Simulation summary

monoclinic Ta5Pt3Si8 in Pm (+0.75% biaxial strain in the (001) plane) was studied in WC, where its theoretical band gap Eg equals 0.00 eV.

tetragonal Sn2ZnO3 in P4/nmm (at 1 GPa) was studied in DFT (LDA), where its theoretical band gap Eg equals 0.00 eV.

Within DFT-PBE, hexagonal WPtS4 in P-6m2 is found to have a theoretical band gap Eg of 0.00 eV.

monoclinic Al2Ga2P3As in Pm (at 1 GPa) was studied in HSE06@PBE, where its theoretical band gap Eg equals 1.92 eV.

orthorhombic In3AlP3As in Aem2 (+1% uniaxial strain along [010]) was studied in HSE06@PBE, where its theoretical band gap Eg equals 1.67 eV.

Within DFT-PBE, orthorhombic ZnSnPSb in I212121 is found to have a theoretical band gap Eg of 0.00 eV.

Within DFT-HSE06, TlSe in P63/mmc (started as wurtzite) is found to have a theoretical band gap Eg of 0.00 eV. In the lab, TlSe (I4/mcm) shows a band gap of 0.74 eV (298 K).

Within DFT-PBE, K2TaCl6 in Fm-3m (at 1 GPa) is found to have a theoretical band gap Eg of 0.00 eV.

Within PBE0@PBE, monoclinic SnSiO4 in P21 (remark: doubtful: the step to a band edge, which was taken from another method's bands, may not hold here) is found to have a theoretical band gap Eg of 4.98 eV.

Within PW91, NaScSn2O6 in I-42m is found to have a theoretical band gap Eg of 1.34 eV.

Within DFT-HSE06, monoclinic Zr2TiGeO8 in Cm is found to have a theoretical band gap Eg of 4.78 eV.

Within DFT-PBE, tetragonal Si2CGe in P-4m2 (-2% biaxial strain in the (001) plane) is found to have a theoretical band gap Eg of 0.00 eV.